Calculated properties

Calculations on a Si dangling bond (backed by two C and one O) near the interface of SiO2 on 3C-SiC(001) (0.8 Å into the 3C-SiC from interface 2) with HISS (remark: one site in one model; the same calculation in HSE06 failed its lab check) yield an effective correlation energy U_eff at charge state 0 of 1.34 eV.
With TASK, we obtain for a Ga vacancy near the GaN(0001)/HfO2 interface (1.6 Å into the GaN from interface 2 (N-face (000-1) GaN against HfO2), site bonded to 4 N) (remark: one site in one model; includes a wider rearrangement of the stack; not converged with the cell's size; the same calculation in HSE06 missed its lab check) an effective correlation energy U_eff at charge state +2 of 0.66 eV, an effective correlation energy U_eff at charge state +1 of 0.39 eV, an effective correlation energy U_eff at charge state 0 of 0.36 eV, an effective correlation energy U_eff at charge state -1 of 0.67 eV and an effective correlation energy U_eff at charge state -2 of -1.56 eV.
Calculations on an H atom in an interstitial position near the boundary between orthorhombic Hf0.5Zr0.5O2(100) and amorphous SiO2 (at a depth of 2.3 Å inside orthorhombic Hf0.5Zr0.5O2 measured from interface 1, with 1 O bond(s) in the +1 charge state and 1 Si bond(s) in the -1 charge state) with TASK (remark: one site in one model; the H stays a proton, with its electrons on the stack's own atoms; its depth differs with its charge; the same calculation in HSE06 missed its lab check) yield an effective correlation energy U_eff at charge state 0 of -4.16 eV.
Calculations on an O vacancy in the near-interface region of amorphous HfO2 on a single WS2 layer (6.1 Å deep in the a-HfO2 layer measured from interface 2, bonded to 3 Hf) with TASK (remark: one site in one model; a nearby site is lower; a lower state of another sort isn't counted; not converged with the cell's size; a lower structure may be missing; the same calculation in HSE06 missed its lab check) yield an effective correlation energy U_eff at charge state +1 of -0.63 eV.
With r2SCAN, we obtain for V_Ga near the Al2O3/In0.5Ga0.5As(001) interface with As termination (interface 2 (lower, As-terminated In0.5Ga0.5As (001) vs Al2O3), 5.4 Å into In0.5Ga0.5As, site with 4 As bonds) (remark: one site in one model; the defect moves or rebonds away from this site; includes a wider rearrangement of the stack; the same calculation in HSE06 missed its lab check) an effective correlation energy U_eff at charge state -1 of 0.43 eV and an effective correlation energy U_eff at charge state -2 of -0.07 eV.
With r2SCAN, we obtain for an O-vacancy defect close to the Al2O3 (amorphous)/ZnO(11-20) heterointerface (in ZnO, 3.9 Å from interface 2, bonded to 4 Zn atoms) (remark: one site in one model; the same calculation in HSE06 missed its lab check) an effective correlation energy U_eff at charge state +1 of -0.52 eV.
With TASK, we obtain for P_In point defect close to the Al2O3/InP(001) interface, In-terminated on the InP side (0.9 Å into the InP from interface 1, the upper cation-terminated (001) face of InP against Al2O3, site bonded to 2 O + 2 P) (remark: one site in one model; includes a wider rearrangement of the stack; not converged with the cell's size; the same calculation in HSE06 missed its lab check) an effective correlation energy U_eff at charge state -1 of 0.28 eV.
Calculations on a Si vacancy near the interface of HfO2/SiO2 on Si(001) (7.2 Å into the Si from interface 1, the upper (001) face of Si against SiO2, at a site bonded to 4 Si) with HISS (remark: one site in one model; a nearby site is lower; a lower state of another sort isn't counted; the defect moves or rebonds away from this site; the same calculation in HSE06 missed its lab check) yield an effective correlation energy U_eff at charge state 0 of 0.14 eV and an effective correlation energy U_eff at charge state -1 of 0.65 eV.
With r2SCAN, we obtain for a Si vacancy near the interface of nitrided SiO2 on Si(110) (Si side of interface 1, 8.4 Å in, site bound to 4 Si) (remark: one site in one model; the same calculation in HSE06 missed its lab check) an effective correlation energy U_eff at charge state +1 of 0.22 eV, an effective correlation energy U_eff at charge state 0 of 0.51 eV, an effective correlation energy U_eff at charge state -1 of 0.16 eV and an effective correlation energy U_eff at charge state -2 of 0.68 eV.
Calculations on a silicon vacancy (V_Si) in the vicinity of the Si(001)-Si4O5N2 interface (0.6 Å into the Si from interface 2, at a site bonded to 2 O + 2 Si) with r2SCAN (remark: one site in one model; a nearby site is lower; a lower state of another sort isn't counted; the defect moves or rebonds away from this site; includes a wider rearrangement of the stack; its rebonding leaves an atom further out short of a bond; the same calculation in HSE06 missed its lab check) yield an effective correlation energy U_eff at charge state -1 of -0.11 eV.
Calculations on O_i in a-In-Ga-Zn-O (In:Ga:Zn = 5:1:6) (at a site where it rests at charge 0 as a peroxide ion, with O bonded to Ga at 1.88 Å, In at 2.37 Å, and O bonded to Zn at 2.01 Å, Zn at 2.12 Å, In at 2.36 Å) with r2SCAN (remark: a learned potential made the glass; not checked against measurements, and a related check on crystals missed; a single hole may be bound too weakly; one site in one model; includes a lasting rearrangement of the glass) yield an effective correlation energy U of 0.46 eV.
With HISS, we obtain for O interstitial near the amorphous HfO2/amorphous Al2O3 interface (d = 3.2 Å from interface 2 (a-HfO2 side), Al_1Hf_1O_1 neighbour shell at q = +2, Al_1Hf_2 at q = -2) (remark: one site in one model; its depth differs with its charge; the same calculation in HSE06 missed its lab check) an effective correlation energy U_eff at charge state -1 of -1.06 eV.
With DD-PBE0, we obtain for a-InGaZnO (In:Ga:Zn = 2:3:1) with one O atom replaced by N (in place of an O atom that had two Ga neighbors at 1.81 and 1.87 Å and one In neighbor at 2.25 Å) (remark: a learned potential made the glass; not checked against measurements, and a related check on crystals missed; a single hole may be bound too weakly; one site in one model) an effective correlation energy U of -0.65 eV.
With HISS, we obtain for interstitial H near the interface of monoclinic ZrO2(001) on amorphous SiO2 (0.7 Å into the amorphous SiO2 from interface 1, bonded to 1 O at charge +1, bonded to 1 Si at charge -1) (remark: one site in one model; its depth differs with its charge; the same calculation in HSE06 missed its lab check) an effective correlation energy U_eff at charge state 0 of -4.26 eV.
With TASK, we obtain for an O vacancy near the interface of a-Al2O3 on In2O3(001) in the bixbyite (Ia-3) structure (0.1 Å into the bixbyite In2O3 from interface 2, at a site bonded to 1 Al + 2 In) (remark: one site in one model; the same calculation in HSE06 missed its lab check) an effective correlation energy U_eff at charge state +1 of -0.30 eV.
With HISS, we obtain for O-site N near the a-Al2O3/a-InGaZn4O7 interface (0.0 Å deep in the a-Al2O3 layer measured from interface 1, bonded to 2 Al and 2 Zn) (remark: one site in one model; includes a wider rearrangement of the stack; not converged with the cell's size; the same calculation in HSE06 missed its lab check) an effective correlation energy U_eff at charge state +2 of 1.13 eV and an effective correlation energy U_eff at charge state +1 of -0.07 eV.
Calculations on interstitial H near the interface of amorphous SiO2 on β-Ga2O3(-201) (5.2 Å into the β-Ga2O3 from interface 2, bonded to 1 O at charge +1, bonded to 2 Ga at charge -1) with HSE06 (remark: one site in one model; the H stays a proton, with its electrons on the stack's own atoms; its depth differs with its charge; this method missed its lab check) yield an effective correlation energy U_eff at charge state 0 of -1.49 eV.
With HSE06, we obtain for Ga vacancy near the pseudomorphic Al0.5Ga0.5N/GaN(0001) interface (6.2 Å into the GaN from interface 1 (Ga-face (0001) GaN against Al0.5Ga0.5N), site bonded to 4 N) (remark: one site in one model; the defect moves or rebonds away from this site; this method missed its lab check) an effective correlation energy U_eff at charge state +3 of 0.75 eV.
Calculations on V_O near the orthorhombic HfO2(100)/amorphous SiO2 interface (5.8 Å deep on the o-HfO2 side of interface 1, site bound to 3 Hf) with HISS (remark: one site in one model; the same calculation in HSE06 missed its lab check) yield an effective correlation energy U_eff at charge state +1 of 0.48 eV, an effective correlation energy U_eff at charge state 0 of 1.32 eV and an effective correlation energy U_eff at charge state -1 of 0.04 eV.
Calculations on O-site N near the a-HfO2/a-InGa3Zn2O8 interface (1.5 Å deep in the a-InGa3Zn2O8 layer measured from interface 1, bonded to 2 Ga and 1 Hf) with HISS (remark: one site in one model; includes a wider rearrangement of the stack; not converged with the cell's size; an unsure charge correction; the same calculation in HSE06 missed its lab check) yield an effective correlation energy U_eff at charge state +1 of 0.27 eV.
Calculations on interstitial O near the SiO2/Si0.75Ge0.25(001) interface, with the Si0.75Ge0.25 strained to Si (0.8 Å inside the Si0.75Ge0.25 from interface no. 2, bonded to 2 Si for the 0 charge state, to 2 Si for the -2 charge state) with r2SCAN (remark: one site in one model; its rebonding leaves an atom further out short of a bond; the same calculation in HSE06 missed its lab check) yield an effective correlation energy U_eff at charge state -1 of -4.07 eV.
With HISS, we obtain for an Al vacancy near the Si3N4/Al0.25Ga0.75N interface, polar faces of Al0.25Ga0.75N (3.2 Å into the Al0.25Ga0.75N from interface 1, the metal face, (0001), of Al0.25Ga0.75N against Si3N4, site bonded to 4 N) (remark: one site in one model; the defect moves or rebonds away from this site; the same calculation in HSE06 missed its lab check) an effective correlation energy U_eff at charge state -1 of 0.49 eV.
With HSE06, we obtain for an intact O2 molecule in the interstitial space of amorphous In–Ga–Zn oxide (In/Ga/Zn = 1/3/2) (averaged over sites neighbouring voids) (remark: a learned potential made the glass; not checked against measurements, and a related check on crystals missed) an effective correlation energy U of 0.14 eV.
With HISS, we obtain for a near-interface germanium interstitial in HfO2/SiO2/strained Si0.75Ge0.25(001) (lattice-matched in plane to Si) (0.9 Å into the Si0.75Ge0.25 from interface 4, the lower (001) face of Si0.75Ge0.25 against SiO2, bonded to 3 O at charge +2, bonded to 2 Si at charge -1) (remark: one site in one model; its depth differs with its charge; the same calculation in HSE06 missed its lab check) an effective correlation energy U_eff at charge state +1 of 0.18 eV.
With TASK, we obtain for oxygen vacancy (V_O) in the vicinity of the HfO2/Ge(001) interface (0.4 Å into the amorphous HfO2 from interface 1, the upper (001) face of Ge against HfO2, at a site bonded to 2 Ge + 1 Hf) (remark: one site in one model; includes a wider rearrangement of the stack; the carrier is trapped on other atoms nearby; the same calculation in HSE06 missed its lab check) an effective correlation energy U_eff at charge state 0 of 1.61 eV.
Calculations on interstitial H near the interface of amorphous La2O3 on amorphous HfO2 (6.3 Å into the amorphous La2O3 from interface 2, bonded to 1 O at charge +1, bonded to 4 La at charge -1) with HSE06 (remark: one site in one model; the H stays a proton, with its electrons on the stack's own atoms; its depth differs with its charge; this method missed its lab check) yield an effective correlation energy U_eff at charge state 0 of -1.81 eV.
Calculations on Ga vacancy near the pseudomorphic Al0.25Ga0.75N/GaN(0001) interface (1.0 Å into the GaN from interface 1 (Ga-face (0001) GaN against Al0.25Ga0.75N), site bonded to 4 N) with HSE06 (remark: one site in one model; a broken-symmetry spin state; this method missed its lab check) yield an effective correlation energy U_eff at charge state 0 of 0.68 eV.
With r2SCAN, we obtain for interstitial H near the interface of Al2SiO5 on GaN(0001) (2.8 Å into the amorphous Al2SiO5 from interface 2, the N face, (000-1), of GaN against Al2SiO5, bonded to 1 O at charge +1, bonded to 1 Al at charge -1) (remark: one site in one model; its depth differs with its charge; the same calculation in HSE06 missed its lab check) an effective correlation energy U_eff at charge state 0 of -3.73 eV.
With TASK, we obtain for an N vacancy near the Si3N4/GaN interface, polar faces of GaN (GaN side of interface 2, the N-face (000-1) of GaN facing Si3N4, 0.8 Å in, 3 Ga and 1 Si neighbours) (remark: one site in one model; not converged with the cell's size; the same calculation in HSE06 missed its lab check) an effective correlation energy U_eff at charge state 0 of -0.57 eV, an effective correlation energy U_eff at charge state -1 of 1.02 eV and an effective correlation energy U_eff at charge state -2 of 0.17 eV.
Calculations on an O vacancy near the interface of orthorhombic Hf0.5Zr0.5O2(100) on amorphous Al2O3 (2.8 Å into the orthorhombic Hf0.5Zr0.5O2 from interface 2, at a site bonded to 2 Hf + 2 Zr) with HSE06 (remark: one site in one model; this method missed its lab check) yield an effective correlation energy U_eff at charge state +1 of 0.10 eV, an effective correlation energy U_eff at charge state 0 of 1.25 eV and an effective correlation energy U_eff at charge state -1 of 0.29 eV.
With HSE06, we obtain for an interstitial O2 molecule in amorphous Ga-Zn oxide (Ga:Zn = 1:2) (mean over sites beside voids) (remark: a learned potential made the glass; not checked against measurements, and a related check on crystals missed) an effective correlation energy U of 0.06 eV.
With TASK, we obtain for O interstitial near the amorphous Al2O3/amorphous InGaZnO4 interface (amorphous Al2O3 layer, 0.9 Å away from interface 2, bonded to 2 oxygen when the charge is +2 and to 3 aluminum when it is -2) (remark: one site in one model; not converged with the cell's size; its depth differs with its charge; the same calculation in HSE06 missed its lab check) an effective correlation energy U_eff at charge state +1 of 1.44 eV and an effective correlation energy U_eff at charge state 0 of 0.69 eV.